Simulation summary

Measurements on the (110) surface of InP (F-43m) find a surface energy of 0.86 J/m² ((110) face, fracture surface energy). Within r²SCAN+rVV10, InP (1 1 0) is found to have a γ_surf of 0.85 J m-2.